Relaxed structures from a DFT study of these cases:
- O on N's site with added H near the interface of Si3N4 on the polar faces of GaN
- O on N's site near the interface of Si3N4 on the polar faces of GaN

They can include metastable forms and reference structures, such as a clean host or a free molecule. Learned potentials proposed many of the starting structures, and made any amorphous part.

A periodic cell (Ga75H22N145OSi50, charge +2), relaxed in r2SCAN:
293
Lattice="11.4786 0 0 -0.4415 11.4701 0 -0.2932 -0.2245 23.9293" pbc="T T T"
H 7.247 10.296 0.029
N 10.158 1.234 0.447
N 0.03 6.631 0.552
N 9.183 4.407 0.692
N 6.992 1.969 0.806
N 3.838 2.716 0.84
N 0.76 3.568 0.84
N 6.131 4.985 0.767
N 2.164 8.858 0.835
N 10.535 9.635 0.79
N 4.301 11.094 0.782
N 1.684 0.433 0.85
N 3.056 5.78 0.882
N 8.304 7.358 0.938
N 5.266 8.083 0.898
N 7.416 10.405 1.018
Ga 8.739 2.501 1.24
Ga 10.134 7.84 1.349
Ga 9.23 10.976 1.312
Ga 6.526 0.275 1.438
Ga 3.373 0.903 1.447
Ga 0.4 1.681 1.35
Ga 5.689 3.176 1.4
Ga 10.95 4.878 1.417
Ga 4.755 6.265 1.405
Ga 1.78 7.032 1.362
Ga 0.837 10.183 1.38
Ga 2.582 4.083 1.456
Ga 7.845 5.562 1.458
Ga 3.915 9.342 1.485
Ga 6.998 8.617 1.561
N 0.353 1.741 3.336
N 8.795 2.508 3.271
N 10.968 4.834 3.349
N 10.103 7.847 3.328
N 9.218 10.939 3.304
N 6.53 0.199 3.401
N 3.472 0.949 3.404
N 5.653 3.264 3.369
N 2.571 4 3.406
N 7.875 5.555 3.389
N 4.817 6.32 3.386
N 1.69 7.09 3.363
N 3.905 9.367 3.411
N 0.808 10.122 3.366
N 7.001 8.615 3.475
Ga 7.011 1.999 3.942
Ga 1.68 0.451 3.97
Ga 10.089 1.241 3.978
Ga 3.901 2.733 4.015
Ga 0.806 3.505 3.98
Ga 9.208 4.267 3.969
Ga 6.101 5.03 4.008
Ga 3.028 5.803 3.959
Ga -0.053 6.602 4.009
Ga 8.347 7.338 4.015
Ga 5.222 8.087 4.045
Ga 2.119 8.867 4.008
Ga 10.526 9.65 3.971
Ga 7.452 10.434 3.995
Ga 4.342 11.16 4.044
N 7.006 1.991 5.927
N 0.816 3.501 5.947
N 9.213 4.279 5.939
N 3.029 5.797 5.94
N 1.685 0.451 5.957
N 10.09 1.229 5.953
N 3.903 2.74 5.975
N 6.12 5.033 5.963
N -0.063 6.578 5.992
N 8.341 7.353 5.987
N 5.218 8.101 5.991
N 2.124 8.877 5.97
N 10.518 9.642 5.958
N 7.447 10.423 5.96
N 4.339 11.162 5.997
Ga 7.882 5.55 6.546
Ga 6.55 0.219 6.585
Ga 3.442 0.965 6.606
Ga 0.379 1.722 6.603
Ga 8.757 2.493 6.572
Ga 5.671 3.242 6.575
Ga 2.581 4.017 6.58
Ga 10.983 4.766 6.553
Ga 4.789 6.301 6.574
Ga 1.734 7.084 6.552
Ga 10.11 7.87 6.572
Ga 6.984 8.645 6.552
Ga 3.886 9.38 6.599
Ga 0.805 10.152 6.608
Ga 9.204 10.925 6.594
N 8.749 2.524 8.536
N 5.665 3.242 8.537
N 11.006 4.714 8.526
N 7.884 5.579 8.516
N 4.821 6.295 8.535
N 1.796 7.085 8.514
N 6.936 8.669 8.528
N 3.864 9.37 8.547
N 6.533 0.211 8.558
N 3.44 0.967 8.571
N 0.386 1.695 8.589
N 2.581 4.014 8.556
N 9.945 8.055 8.59
N 0.798 10.14 8.594
N 9.18 10.963 8.563
Ga 9.201 4.304 9.132
Ga 6.127 5.005 9.148
Ga 8.192 7.375 9.051
Ga 5.186 8.101 9.132
Ga 10.07 1.263 9.193
Ga 6.986 1.988 9.182
Ga 3.905 2.74 9.212
Ga 0.869 3.428 9.247
Ga 3.099 5.769 9.193
Ga 0.288 6.271 9.194
Ga 2.122 8.875 9.231
Ga 7.425 10.435 9.184
Ga 4.311 11.15 9.172
Ga 1.717 0.433 9.28
H 10.409 7.518 9.318
Ga 10.523 9.824 9.307
N -0.066 6.624 11.024
O 8.332 7.383 11.023
N 10.059 1.252 11.135
N 9.195 4.363 11.052
N 6.137 4.994 11.102
N 3.003 5.798 11.137
N 5.243 8.044 11.069
N 4.276 11.095 11.111
N 6.993 1.969 11.153
N 3.895 2.758 11.167
N 0.828 3.522 11.239
N 2.139 8.832 11.182
N 7.437 10.395 11.157
N 1.713 0.425 11.259
N 10.539 9.764 11.32
Ga 6.466 0.172 11.722
Ga 8.768 2.564 11.704
Ga 10.957 4.839 11.687
Ga 4.79 6.253 11.719
Ga 6.93 8.652 11.733
Ga 5.659 3.208 11.79
Ga 7.84 5.554 11.754
Ga 1.704 7.057 11.838
Ga 10.169 7.94 11.76
Ga 3.925 9.295 11.764
Ga 3.485 0.965 11.873
Ga 0.349 1.701 11.865
Ga 2.609 4.043 11.939
Ga 9.112 11.031 11.914
Ga 0.95 10.121 12.039
H 3.721 1.107 13.443
H 0.207 1.501 13.397
N 6.11 0.002 13.55
N 8.952 2.958 13.547
N 10.806 5.2 13.59
N 8.101 5.781 13.618
N 5.02 6.094 13.6
N 9.999 7.807 13.61
N 6.988 8.257 13.567
N 1.402 7.131 13.734
N 4.063 8.682 13.737
N 2.949 4.281 13.799
N 9.037 -0.009 13.932
N 5.58 3.131 13.863
H -0.007 4.53 14.027
N 1.565 9.814 13.957
H 6.551 3.38 14.09
Si 9.163 4.571 14.094
H 4.27 9.614 14.133
Si 8.404 7.422 14.157
Si 5.491 7.601 14.204
Si -0.206 6.829 14.282
Si 4.554 4.643 14.367
H 0.454 2.65 14.465
Si 2.388 8.34 14.493
H 9.337 10.973 14.496
Si 5.607 1.329 14.597
Si 6.967 11.181 14.627
Si 8.845 1.723 14.719
N 0.549 3.407 15.144
N 7.268 1.378 15.279
Si 2.176 3.905 15.275
Si 0.895 10.6 15.257
N 1.522 0.807 15.501
N 10.669 10.643 15.674
N 3.373 2.737 15.841
N 9.207 4.331 15.753
N 8.475 7.862 15.846
N 4.661 0.456 15.901
N 10.105 1.838 15.905
N 5.701 7.649 15.902
N 6.594 10.169 15.92
N -0.388 6.79 16.013
N 4.712 4.831 16.088
Si 10.62 3.459 16.185
N 2.809 8.038 16.164
Si -0.1 0.801 16.291
Si 3.021 1.177 16.281
H 9.039 5.108 16.38
N 1.954 5.259 16.392
Si 7.043 8.589 16.452
Si 9.806 7.585 16.908
Si 4.379 7.923 16.906
N 1.289 10.019 16.888
Si 5.276 10.862 16.928
Si 4.54 3.339 16.988
H 6.438 2.071 17.081
Si 3.447 5.392 17.207
Si 0.505 5.749 17.164
Si -0.364 10.193 17.301
N 4.25 9.573 17.524
N 11.08 4.209 17.618
Si 2.512 9.166 17.611
N 5.696 2.358 17.723
H 6.813 6.039 17.839
N 2.591 1.351 17.924
N 10.3 8.913 17.94
N -0.142 0.311 18.003
N 9.397 6.428 18.085
N 4.067 6.696 18.101
N 6.853 0.115 18.172
N 3.491 3.998 18.195
N 7.09 8.763 18.155
H 2.06 0.605 18.346
N 0.606 6.75 18.588
H 8.726 2.14 18.699
Si 7.926 5.984 18.801
Si 2.672 2.727 18.941
Si 7.374 10.359 18.887
N 9.651 2.202 19.116
Si 10.065 3.881 19.063
Si 5.909 1.27 19.16
N 8.359 4.42 19.341
N 2.109 8.849 19.337
Si 10.365 0.681 19.424
Si 10.568 6.508 19.377
N 8.982 10.669 19.503
Si 6.505 8.12 19.727
Si 10.11 9.293 19.651
Si 4.28 6.272 19.832
Si 1.607 7.266 19.948
N 4.978 -0.075 19.953
N 1.302 3.024 19.97
N 3.825 2.291 20.113
N 10.934 4.976 20.079
N 5.43 4.896 20.168
N 2.567 5.857 20.271
N 7.501 6.855 20.251
N 9.898 7.766 20.319
N 4.895 7.919 20.273
N 6.643 9.749 20.321
N 6.407 2.467 20.374
Si 7.119 4.032 20.442
N 2.143 0.318 20.507
Si 1.131 4.651 20.619
N -0.027 9.886 20.598
Si 1.718 10.063 20.588
Si 3.777 0.734 20.798
Si 4.9 3.362 20.759
Si 4.781 9.73 20.809
N 10.99 0.933 21.138
Si 1.131 1.594 21.059
H -0.387 10.697 21.118
Si 8.695 7.369 21.477
H 0.165 8.232 21.525
N 0.705 7.367 21.565
N 3.137 9.873 21.68
Si 7.261 10.091 21.922
N 8.363 0.283 22.147
N 7.364 4.301 22.18
N 0.778 4.829 22.329
N 8.207 8.743 22.33
N 4.516 3.636 22.416
N 9.549 6.026 22.37
N 5.531 10.142 22.41
H 7.558 0.83 22.476
N 4.079 0.937 22.475
Si 9.802 1.257 22.496
N 1.674 2.297 22.543
N 10.12 3.033 22.524
H 5.493 6.124 22.568
Si -0.162 6.237 22.65
Si 8.97 4.396 22.84
Si 5.786 4.725 22.942
Si 3.428 2.404 23.046
Si 0.38 3.351 23.044
Si 4.051 10.825 22.959
H 1.927 8.63 23.741
H 10.165 9.39 23.697
H 5.017 7.917 23.807
H 7.958 7.291 23.855

A periodic cell (Ga75H22N145OSi50, charge +2), relaxed in HSE06:
293
Lattice="11.4786 0 0 -0.4415 11.4701 0 -0.2932 -0.2245 23.9293" pbc="T T T"
H 7.249 10.292 0.031
N 10.161 1.23 0.447
N 0.029 6.63 0.542
N 9.184 4.405 0.688
N 6.994 1.966 0.825
N 3.84 2.714 0.839
N 0.762 3.566 0.837
N 6.131 4.982 0.765
N 2.167 8.858 0.843
N 10.538 9.635 0.798
N 4.305 11.088 0.779
N 1.686 0.433 0.868
N 3.056 5.778 0.895
N 8.307 7.357 0.938
N 5.268 8.079 0.909
N 7.418 10.4 1.018
Ga 8.74 2.5 1.25
Ga 9.231 10.972 1.32
Ga 6.53 0.269 1.448
Ga 0.403 1.682 1.359
Ga 5.691 3.174 1.409
Ga 10.952 4.876 1.415
Ga 4.755 6.263 1.418
Ga 1.78 7.031 1.367
Ga 10.135 7.84 1.355
Ga 0.841 10.182 1.395
Ga 3.378 0.902 1.453
Ga 2.582 4.082 1.465
Ga 7.846 5.561 1.459
Ga 3.918 9.338 1.496
Ga 7.001 8.614 1.571
N 0.354 1.744 3.342
N 8.799 2.508 3.276
N 10.967 4.835 3.342
N 10.105 7.847 3.326
N 9.22 10.939 3.308
N 6.534 0.195 3.408
N 3.478 0.949 3.409
N 5.654 3.264 3.375
N 2.57 4.001 3.412
N 7.876 5.552 3.388
N 4.818 6.319 3.396
N 1.69 7.092 3.361
N 3.91 9.365 3.42
N 0.814 10.123 3.374
N 7.005 8.613 3.48
Ga 7.013 1.998 3.946
Ga 1.683 0.454 3.975
Ga 10.092 1.239 3.987
Ga 3.902 2.735 4.022
Ga 0.803 3.511 3.991
Ga 9.212 4.269 3.977
Ga 6.103 5.03 4.017
Ga 3.024 5.806 3.97
Ga -0.052 6.602 4.015
Ga 8.352 7.335 4.019
Ga 2.123 8.863 4.019
Ga 10.53 9.648 3.975
Ga 7.456 10.43 4.005
Ga 5.228 8.085 4.057
Ga 4.345 11.159 4.052
N 7.008 1.989 5.932
N 9.215 4.278 5.943
N 3.022 5.806 5.949
N 10.528 9.648 5.95
N 1.689 0.46 5.961
N 10.094 1.226 5.96
N 3.903 2.744 5.98
N 0.809 3.513 5.956
N 6.117 5.034 5.971
N -0.067 6.585 5.977
N 8.344 7.346 5.983
N 5.228 8.098 6.003
N 2.131 8.876 5.977
N 7.454 10.415 5.971
N 4.344 11.161 6.004
Ga 6.558 0.214 6.587
Ga 3.447 0.968 6.609
Ga 0.382 1.733 6.608
Ga 8.762 2.492 6.573
Ga 5.673 3.241 6.579
Ga 2.578 4.024 6.585
Ga 10.983 4.787 6.581
Ga 7.883 5.548 6.552
Ga 4.781 6.299 6.587
Ga 1.717 7.086 6.583
Ga 10.11 7.881 6.591
Ga 6.999 8.632 6.564
Ga 3.894 9.376 6.603
Ga 0.813 10.156 6.606
Ga 9.216 10.917 6.598
N 8.758 2.501 8.539
N 5.669 3.239 8.543
N 10.995 4.791 8.549
N 7.88 5.569 8.525
N 4.787 6.29 8.548
N 1.718 7.09 8.54
N 6.998 8.628 8.547
N 6.549 0.197 8.563
N 3.449 0.968 8.575
N 0.391 1.729 8.593
N 2.58 4.02 8.555
N 10.105 7.907 8.589
N 3.893 9.359 8.555
N 0.817 10.15 8.595
N 9.213 10.916 8.575
Ga 8.33 7.355 9.023
Ga 9.213 4.293 9.109
Ga 6.115 5.014 9.139
Ga -0.042 6.591 9.117
Ga 5.222 8.08 9.124
Ga 10.091 1.237 9.178
Ga 6.992 1.982 9.175
Ga 3.898 2.751 9.202
Ga 0.843 3.509 9.223
Ga 3.014 5.796 9.185
Ga 2.135 8.862 9.206
Ga 7.444 10.413 9.173
Ga 4.32 11.146 9.165
Ga 1.712 0.449 9.266
Ga 10.549 9.703 9.259
N 9.204 4.357 11.048
O 8.357 7.383 11.049
N 10.067 1.253 11.125
N 6.142 4.992 11.104
N 3.005 5.801 11.141
N -0.068 6.629 11.062
N 5.255 8.037 11.073
N 4.284 11.09 11.109
N 6.998 1.966 11.153
N 3.899 2.761 11.165
N 0.835 3.527 11.232
N 2.145 8.83 11.176
N 7.441 10.388 11.159
N 1.722 0.431 11.257
N 10.542 9.75 11.342
Ga 10.976 4.848 11.637
Ga 6.471 0.169 11.716
Ga 8.775 2.562 11.686
Ga 7.851 5.545 11.718
Ga 4.788 6.246 11.71
Ga 10.17 7.92 11.672
Ga 6.937 8.643 11.72
Ga 3.929 9.287 11.737
Ga 0.359 1.713 11.844
Ga 5.661 3.206 11.777
Ga 1.694 7.051 11.806
Ga 3.497 0.967 11.852
Ga 2.61 4.047 11.923
Ga 9.119 11.037 11.87
Ga 0.962 10.126 12.002
H 3.76 1.114 13.44
H 0.204 1.511 13.384
N 6.109 0.005 13.549
N 8.953 2.963 13.536
N 10.816 5.208 13.579
N 8.165 5.8 13.586
N 5.033 6.082 13.601
N 10.014 7.841 13.646
N 6.979 8.249 13.57
N 1.418 7.129 13.737
N 4.062 8.677 13.734
N 2.944 4.285 13.797
N 9.025 0.009 13.93
N 5.57 3.126 13.863
H -0.002 4.526 14.012
H 10.221 8.78 13.997
N 1.549 9.796 13.956
H 6.538 3.367 14.097
Si 9.187 4.563 14.081
H 4.279 9.61 14.118
Si 8.336 7.39 14.187
Si 5.473 7.595 14.2
Si -0.132 6.751 14.314
Si 4.546 4.633 14.364
H 0.457 2.647 14.46
Si 2.399 8.343 14.493
H 9.326 11.018 14.5
Si 5.586 1.331 14.581
Si 6.958 11.201 14.63
Si 8.835 1.733 14.711
N 0.548 3.41 15.132
N 7.256 1.391 15.272
Si 2.178 3.905 15.272
Si 0.915 10.597 15.261
N 1.518 0.801 15.505
N 9.217 4.327 15.738
N 10.681 10.616 15.658
N 3.368 2.736 15.836
N 8.479 7.871 15.846
N 4.653 0.458 15.897
N 10.108 1.831 15.89
N 5.705 7.649 15.899
N 6.594 10.178 15.919
N -0.39 6.774 16.019
N 4.699 4.826 16.087
Si 10.624 3.449 16.176
N 2.814 8.035 16.164
Si -0.105 0.786 16.277
Si 3.019 1.178 16.283
H 9.046 5.092 16.377
N 1.944 5.253 16.396
Si 7.033 8.602 16.453
Si 9.806 7.572 16.922
Si 4.384 7.921 16.907
N 1.296 10.015 16.888
Si 5.272 10.869 16.927
Si 4.529 3.334 16.986
H 6.417 2.053 17.075
Si 3.441 5.39 17.207
Si 0.498 5.728 17.182
Si -0.356 10.183 17.3
N 4.25 9.57 17.514
N 11.071 4.202 17.613
Si 2.518 9.158 17.61
N 5.678 2.345 17.716
H 6.816 6.039 17.84
N 2.58 1.356 17.92
N 10.301 8.904 17.932
N -0.151 0.299 17.985
N 9.399 6.413 18.087
N 4.065 6.694 18.098
N 6.837 0.117 18.172
N 3.489 3.997 18.195
N 7.088 8.766 18.153
H 2.058 0.607 18.348
N 0.6 6.744 18.586
H 8.714 2.139 18.743
Si 7.926 5.978 18.807
Si 2.679 2.721 18.945
Si 7.364 10.363 18.884
N 9.659 2.199 19.105
Si 10.063 3.878 19.062
Si 5.884 1.275 19.16
N 8.361 4.417 19.346
N 2.11 8.84 19.329
Si 10.368 0.676 19.421
Si 10.568 6.502 19.386
N 8.979 10.667 19.488
Si 10.104 9.291 19.643
Si 6.504 8.119 19.726
Si 4.281 6.269 19.829
Si 1.605 7.26 19.943
N 4.976 -0.084 19.95
N 1.315 3.025 19.974
N 3.846 2.271 20.095
N 10.94 4.968 20.074
N 5.428 4.893 20.171
N 7.499 6.852 20.248
N 2.566 5.856 20.264
N 9.889 7.766 20.312
N 4.895 7.919 20.265
N 6.642 9.748 20.317
N 6.407 2.471 20.365
Si 7.114 4.037 20.447
N 2.14 0.316 20.497
Si 1.135 4.651 20.621
N -0.026 9.886 20.576
Si 1.72 10.06 20.576
Si 3.775 0.717 20.802
Si 4.902 3.354 20.759
Si 4.782 9.733 20.805
N 10.993 0.928 21.134
Si 1.133 1.594 21.058
H -0.383 10.697 21.095
N 0.692 7.355 21.541
Si 8.691 7.364 21.475
H 0.148 8.216 21.494
N 3.139 9.883 21.666
Si 7.262 10.087 21.92
N 8.371 0.272 22.148
N 7.363 4.299 22.178
N 0.775 4.825 22.325
N 8.199 8.735 22.321
N 4.515 3.625 22.411
N 9.547 6.019 22.359
N 5.53 10.14 22.4
H 7.566 0.821 22.466
N 4.073 0.932 22.474
Si 9.807 1.251 22.508
N 1.676 2.295 22.541
N 10.122 3.026 22.524
H 5.482 6.111 22.561
Si -0.168 6.229 22.647
Si 8.97 4.39 22.841
Si 5.783 4.716 22.943
Si 3.427 2.399 23.048
Si 0.379 3.347 23.044
Si 4.054 10.823 22.959
H 10.177 9.394 23.709
H 5.018 7.91 23.821
H 1.93 8.637 23.753
H 7.961 7.293 23.858

A periodic cell (Ga75H22N145OSi50, charge +1, net moment 1 μB), relaxed in HSE06:
293
Lattice="11.4786 0 0 -0.4415 11.4701 0 -0.2932 -0.2245 23.9293" pbc="T T T"
H 7.238 10.302 0.023
N 10.162 1.234 0.443
N 0.031 6.633 0.538
N 9.185 4.407 0.683
N 6.996 1.969 0.816
N 3.842 2.717 0.835
N 0.763 3.569 0.833
N 6.134 4.985 0.759
N 2.168 8.862 0.831
N 10.539 9.639 0.785
N 4.306 11.092 0.776
N 1.688 0.436 0.855
N 3.059 5.781 0.883
N 8.307 7.36 0.927
N 5.268 8.082 0.898
N 7.417 10.405 1.009
Ga 8.741 2.503 1.248
Ga 10.135 7.844 1.345
Ga 9.231 10.974 1.312
Ga 6.531 0.274 1.446
Ga 3.378 0.905 1.448
Ga 0.405 1.683 1.354
Ga 5.693 3.178 1.405
Ga 10.953 4.878 1.41
Ga 4.756 6.265 1.412
Ga 1.783 7.034 1.358
Ga 0.842 10.186 1.385
Ga 2.585 4.086 1.459
Ga 7.848 5.565 1.453
Ga 3.918 9.341 1.488
Ga 7.001 8.618 1.559
N 0.355 1.746 3.331
N 8.799 2.51 3.269
N 10.968 4.838 3.333
N 1.692 7.096 3.346
N 10.106 7.852 3.309
N 9.219 10.941 3.294
N 6.534 0.199 3.401
N 3.477 0.953 3.4
N 5.656 3.269 3.367
N 2.571 4.004 3.402
N 7.877 5.555 3.377
N 4.819 6.322 3.387
N 3.911 9.369 3.409
N 0.814 10.128 3.361
N 7.004 8.617 3.465
Ga 7.013 2.001 3.944
Ga 1.683 0.457 3.973
Ga 10.093 1.24 3.979
Ga 3.903 2.739 4.018
Ga 0.804 3.512 3.982
Ga 9.213 4.273 3.972
Ga 6.105 5.035 4.016
Ga 3.024 5.811 3.964
Ga -0.052 6.608 4.003
Ga 8.353 7.34 4.01
Ga 2.122 8.867 4.01
Ga 10.53 9.652 3.967
Ga 7.457 10.432 4
Ga 4.344 11.162 4.046
Ga 5.23 8.09 4.051
N 10.095 1.224 5.946
N 7.005 1.991 5.922
N 0.812 3.512 5.94
N 9.217 4.281 5.932
N 3.018 5.811 5.936
N 10.527 9.653 5.932
N 1.689 0.464 5.951
N 3.906 2.749 5.972
N 6.12 5.042 5.966
N -0.067 6.592 5.953
N 8.344 7.352 5.959
N 5.228 8.106 5.99
N 2.13 8.882 5.962
N 7.454 10.418 5.958
N 4.342 11.166 5.992
Ga 6.558 0.213 6.583
Ga 3.446 0.972 6.606
Ga 0.379 1.736 6.606
Ga 8.763 2.49 6.558
Ga 5.675 3.249 6.581
Ga 2.578 4.027 6.578
Ga 10.991 4.795 6.563
Ga 7.89 5.562 6.552
Ga 4.777 6.309 6.578
Ga 1.711 7.094 6.573
Ga 10.106 7.886 6.587
Ga 7.004 8.632 6.567
Ga 3.891 9.381 6.597
Ga 0.809 10.159 6.602
Ga 9.215 10.916 6.6
N 6.546 0.196 8.55
N 8.759 2.492 8.514
N 5.674 3.251 8.54
N 2.579 4.021 8.544
N 11.011 4.796 8.518
N 7.903 5.58 8.513
N 4.775 6.304 8.53
N 1.709 7.1 8.521
N 6.998 8.629 8.53
N 3.887 9.37 8.543
N 3.446 0.975 8.566
N 0.385 1.733 8.584
N 10.108 7.912 8.551
N 0.813 10.155 8.577
N 9.21 10.913 8.568
Ga 9.23 4.285 9.052
Ga 6.14 5.046 9.123
Ga -0.056 6.605 9.115
Ga 8.343 7.367 9.089
Ga 5.225 8.095 9.107
Ga 10.085 1.231 9.183
Ga 6.995 1.979 9.161
Ga 3.898 2.756 9.2
Ga 0.84 3.513 9.22
Ga 2.993 5.803 9.161
Ga 2.128 8.87 9.2
Ga 7.441 10.409 9.183
Ga 4.317 11.153 9.165
Ga 1.705 0.448 9.261
Ga 10.547 9.693 9.27
N 9.292 4.28 10.986
N 5.996 5.033 11.034
N -0.095 6.648 11.044
O 8.405 7.559 10.983
N 10.048 1.255 11.128
N 6.989 1.947 11.134
N 2.918 5.81 11.127
N 5.242 8.063 11.06
N 4.274 11.1 11.107
N 1.701 0.428 11.236
N 3.872 2.741 11.165
N 0.832 3.525 11.225
H 8.633 5.016 11.22
N 2.139 8.842 11.168
N 7.422 10.398 11.162
N 10.558 9.763 11.31
Ga 4.672 6.299 11.597
Ga 6.463 0.156 11.73
Ga 8.747 2.554 11.713
Ga 5.647 3.182 11.721
Ga 11.007 4.875 11.655
Ga 10.125 7.933 11.735
Ga 6.983 8.603 11.691
Ga 3.92 9.3 11.726
Ga 0.344 1.709 11.835
Ga 1.634 7.082 11.807
Ga 3.462 0.953 11.861
Ga 2.597 4.041 11.917
Ga 9.126 11.012 11.86
Ga 0.932 10.124 12.001
Ga 6.838 5.208 12.754
H 3.642 1.045 13.438
H 0.222 1.512 13.379
N 6.102 -0.023 13.57
N 8.992 2.946 13.556
N 10.843 5.2 13.588
N 5.162 5.989 13.554
N 10.031 7.844 13.62
N 7 8.214 13.556
N 1.408 7.129 13.735
N 4.07 8.603 13.727
N 2.925 4.306 13.806
N 8.22 5.823 13.757
N 9.039 -0.016 13.935
N 5.483 3 13.993
H 0.039 4.545 14.014
N 1.59 9.809 13.959
H 6.474 3.228 14.123
Si 9.246 4.551 14.111
H 4.3 9.533 14.114
Si 8.458 7.475 14.182
Si 5.516 7.583 14.197
Si -0.2 6.843 14.275
Si 4.52 4.541 14.394
H 0.459 2.633 14.473
Si 2.387 8.329 14.486
H 9.339 10.961 14.482
Si 5.6 1.277 14.644
Si 6.975 11.17 14.629
Si 8.858 1.704 14.724
N 0.551 3.385 15.159
N 7.282 1.35 15.29
Si 2.159 3.908 15.29
Si 0.916 10.583 15.26
N 1.527 0.79 15.512
N 10.694 10.619 15.687
N 9.237 4.287 15.768
N 4.648 0.44 15.934
N 10.118 1.809 15.919
N 3.344 2.744 15.862
N 5.713 7.625 15.897
N 8.496 7.922 15.866
N 6.58 10.159 15.924
N -0.394 6.785 16.015
N 4.686 4.832 16.094
Si 10.637 3.425 16.205
N 2.822 8.026 16.164
Si -0.087 0.776 16.291
Si 3.014 1.175 16.294
H 9.074 5.08 16.372
N 1.938 5.254 16.407
Si 7.043 8.591 16.457
Si 9.817 7.594 16.917
Si 4.389 7.907 16.901
N 1.314 10.014 16.897
Si 5.272 10.846 16.938
Si 4.522 3.335 16.996
H 6.416 2.055 17.072
Si 3.428 5.39 17.218
Si 0.484 5.744 17.167
Si -0.336 10.183 17.313
N 4.261 9.547 17.531
N 11.086 4.202 17.631
Si 2.527 9.145 17.611
N 5.68 2.347 17.718
H 6.819 6.042 17.843
N 2.584 1.355 17.933
N -0.128 0.298 18.011
N 10.326 8.907 17.957
N 9.405 6.428 18.089
N 4.067 6.69 18.103
N 6.843 0.11 18.176
N 3.49 4 18.211
N 7.085 8.761 18.161
H 2.063 0.606 18.361
N 0.605 6.743 18.59
H 8.734 2.14 18.72
Si 7.936 5.985 18.802
Si 7.371 10.357 18.887
Si 2.674 2.723 18.951
N 9.665 2.201 19.117
Si 10.071 3.883 19.066
Si 5.895 1.271 19.157
N 8.365 4.421 19.343
N 2.114 8.839 19.338
Si 10.375 0.676 19.425
Si 10.571 6.511 19.383
N 8.982 10.668 19.499
Si 6.505 8.117 19.729
Si 10.114 9.295 19.653
Si 4.282 6.269 19.831
Si 1.606 7.259 19.944
N 4.979 -0.079 19.951
N 1.308 3.026 19.979
N 3.834 2.279 20.11
N 10.938 4.977 20.083
N 5.432 4.895 20.174
N 2.569 5.856 20.27
N 7.502 6.851 20.25
N 9.895 7.769 20.322
N 4.898 7.917 20.273
N 6.643 9.747 20.321
N 6.407 2.473 20.361
Si 7.117 4.04 20.44
N 2.143 0.315 20.505
Si 1.133 4.655 20.62
N -0.02 9.884 20.6
Si 1.724 10.059 20.582
Si 3.778 0.722 20.802
Si 4.904 3.356 20.758
Si 4.786 9.733 20.806
N 10.996 0.927 21.142
Si 1.135 1.594 21.061
H -0.376 10.697 21.117
N 0.698 7.356 21.548
Si 8.694 7.365 21.475
H 0.157 8.218 21.501
N 3.145 9.884 21.67
Si 7.266 10.087 21.919
N 8.374 0.274 22.151
N 7.366 4.298 22.174
N 0.778 4.827 22.326
N 8.2 8.735 22.323
N 4.521 3.628 22.411
N 9.547 6.02 22.361
N 5.534 10.144 22.401
H 7.57 0.818 22.481
N 4.079 0.935 22.474
Si 9.81 1.253 22.507
N 1.68 2.298 22.541
N 10.125 3.028 22.522
H 5.49 6.113 22.558
Si -0.167 6.23 22.644
Si 8.972 4.391 22.838
Si 5.788 4.718 22.938
Si 3.431 2.402 23.045
Si 0.381 3.349 23.042
Si 4.058 10.826 22.958
H 1.932 8.64 23.741
H 10.177 9.398 23.695
H 7.961 7.295 23.848
H 5.016 7.91 23.809
